First-principles data

| Crystal | Space group | Theory | Remark | Highest Γ-point phonon frequency [cm⁻¹] |
|---|---|---|---|---|
| tetragonal Au₃InSb₂ | I4/mmm, tetragonal | r2SCAN meta-GGA | without LO-TO splitting | 146 |
| eta-AuSn₄ | Ccce, orthorhombic | MACE-MPA-0 (machine-learned potential) | without LO-TO splitting | 122 |